DFT results

PBE0-D3(BJ) on r²SCAN+rVV10 geometries gives the reaction Si-O + HBr → Si-Br + H-O of one molecule with one Si-O bond in phosphosilicate glass with one P to eight Si (modelled as Si32P4O74) (at one 1.63 Å bond picked for a low transition state, with the attacked Si bonded to 4 O, and the leaving O to 2 Si at an angle of 127° to the bond) (remark: the same calculation in r2SCAN+rVV10 missed its lab check on reaction energies; the glass is a bond-switching model) a reaction energy (from the free gas and the empty glass, negative if favourable) of 0.22 eV.

B2GP-PLYP-D3(BJ)//ωB97X-D3(BJ) predicts that the gas-phase ion-pair formation e⁻ + TiEtCl → TiEt⁺ (rearranged) + Cl⁻ + e⁻ (remark: not checked against measurements) has a thermochemical threshold energy at 0 K of 7.50 eV.

transition-state theory on RPBE//r²SCAN+rVV10 predicts that the reaction H2(g) + F* → H* + HF(g) (exchange with a surface group; the two bonds swap partners) at a surface Ge atom on F-covered Ge(111) (1.25 nm² cell) (remark: not checked against measurements) has a log10 of the rate of crossing the barrier in s⁻¹ (from the gas at 1 Torr, per free site, 300 °C) of -11.6, a log10 of the rate of crossing the barrier in s⁻¹ (from the gas at 1 Torr, per free site, 400 °C) of -9.2 and a log10 of the rate of crossing the barrier in s⁻¹ (from the gas at 1 Torr, per free site, 500 °C) of -7.5.

LDA predicts that monoclinic P21/c HfO2 doped with 12.5% Ti on the cation sites (Hf28Ti4O64 SQS supercell, one configuration, matched to the polar phase's (001) plane at -2% biaxial strain, own lowest-energy orientation) (remark: not checked against measurements) has a mean static permittivity (at fixed strain) of 18.6, a static permittivity normal to the film (at fixed strain, with its long axis along the film's normal and its twofold axis in the film's plane) of 15.3, a mean optical permittivity of 5.33, a lowest principal static permittivity (at fixed strain) of 14.9, a middle principal static permittivity (at fixed strain) of 20.0 and a highest principal static permittivity (at fixed strain) of 20.9.